bare (110) face of tungsten, reaction [C6H5N3]* + Mo(CO)6 → [C6H5N3]Mo(CO)5* + CO at a full inhibitor layer of benzotriazole (bound by benzotriazole → C6H5N3*; 2.0 per nm²), surface cell area 1.48 nm², p = 10 Pa / transition-state theory on optB88-vdW//r2SCAN+rVV10 (remark: not checked against measurements; with estimated vibrations) / log10 of the rate constant from the adsorbed state in s⁻¹ at 250 °C 0.7
amorphous Al₂O₃ with 7.2×10¹⁴ OH/cm², reaction [C2H3O2]* + MoF6 → F* + [C2H3O2]MoF5* at a full inhibitor layer of acetic acid (bound by AcOH + OH* → C2H3O2* + H2O; 5.4 per nm²), surface cell area 1.11 nm², p = 10 Pa / transition-state theory on HSE06-D3(BJ)//r2SCAN+rVV10 (remark: not checked against measurements; from a constrained structure, not a true saddle; one patch of a glass that a learned potential made; the constraint may raise the top; the reference layer relaxed to a lower form; the slab has a lower form; with estimated vibrations) / log10 of the rate constant from the adsorbed state in s⁻¹ at 400 °C -6.6
amorphous SiO₂ with 4.1×10¹⁴ OH/cm², reaction triazole → C2H2N3* + H* (by N-H scission, opening one of the surface's Si-O bonds; triazole = 1,2,4-triazole), surface cell area 1.45 nm², p = 10 Pa / transition-state theory on ωB97M-V//r2SCAN+rVV10 (remark: r2SCAN+rVV10 missed its lab check on sticking probabilities; one patch of a glass that a learned potential made; the slab has a lower form; with estimated vibrations) / log10 of the rate constant from the adsorbed state in s⁻¹ at 250 °C -3.9
amorphous Si₃N₄ film surface with NH₂ and NH site densities of 4.3 and 4.3 nm⁻², respectively, reaction [C2H3O2]* + HfCp(NMe2)3 → NMe2* + [C2H3O2]Hf(C5H5)(NMe2)2 (HfCp(NMe2)3 = (cyclopentadienyl)tris(dimethylamido)hafnium) at a full inhibitor layer of acetic acid (bound by AcOH + NH2* → C2H3O2* + NH3; 4.3 per nm²), less one molecule per cell,, surface cell area 1.16 nm², p = 10 Pa / transition-state theory on rev-vdW-DF2//r2SCAN+rVV10 (remark: not checked against measurements; from a constrained structure, not a true saddle; its edge-sharing tetrahedra may be unusually reactive; one patch of a glass that a learned potential made; the slab has a lower form; with estimated vibrations) / log10 of the rate constant from the adsorbed state in s⁻¹ at 250 °C -5.6
hydroxylated monoclinic ZrO₂ (1̄11) surface with a bridging OH density of 4.5 nm⁻², reaction [C5H7O2]* + Ru(tmm)(CO)3 → [C5H7O2]Ru(tmm)(CO)2* + CO (Ru(tmm)(CO)3 = tricarbonyl(trimethylenemethane)ruthenium) at a full inhibitor layer of acetylacetone (enol) (bound by Hacac + OH* → C5H7O2* + H2O; 3.0 per nm²), surface cell area 1.33 nm², p = 10 Pa / transition-state theory on ωB97M-V//r2SCAN+rVV10 (remark: not checked against measurements; from a constrained structure, not a true saddle; with estimated vibrations) / log10 of the rate constant from the adsorbed state in s⁻¹ at 250 °C -35.5
bare Cu(111), reaction Ru(tmm)(CO)3 → Ru(tmm)(CO)2* + CO* (Ru(tmm)(CO)3 = tricarbonyl(trimethylenemethane)ruthenium) at a full inhibitor layer of butylphosphonic acid (bound by BuPO3H2 → PC4H10O3* + ½ H2; 5.4 per nm²), 1.48 nm² cell, gas at 10 Pa / transition-state theory on rev-vdW-DF2//r2SCAN+rVV10 (remark: not checked against measurements; a higher saddle may lie on the way; a surface atom is drawn up, over an unknown barrier; an unconfirmed saddle; the inhibitors move aside, over an unknown barrier; with estimated vibrations) / log10 of the rate constant from the adsorbed state in s⁻¹ at 250 °C -16.5
hydroxylated monoclinic HfO₂(1̄11) slab with a terminal OH density of 2.3 nm⁻² and a bridging OH density of 2.3 nm⁻², reaction Hf(NMe2)4 → Hf(NMe2)3* + NMe2* (with further changes of bonds; Hf(NMe2)4 = tetrakis(dimethylamido)hafnium), surface cell area 1.31 nm², p = 10 Pa / transition-state theory on optB88-vdW//r2SCAN+rVV10 (remark: r2SCAN+rVV10 missed its lab check on sticking probabilities; with estimated vibrations) / log10 of the rate constant from the adsorbed state in s⁻¹ at 250 °C 6.2
bare (0001) face of ruthenium, reaction Hf(NMe2)4 → Hf(NMe2)3* + NMe2* (Hf(NMe2)4 = tetrakis(dimethylamido)hafnium) at a full inhibitor layer of benzotriazole (bound by benzotriazole → C6H5N3*; 1.9 per nm²), surface cell area 1.57 nm², p = 10 Pa / transition-state theory on rev-vdW-DF2//r2SCAN+rVV10 (remark: not checked against measurements; an unconfirmed saddle; with estimated vibrations) / log10 of the rate constant from the adsorbed state in s⁻¹ at 250 °C 7.5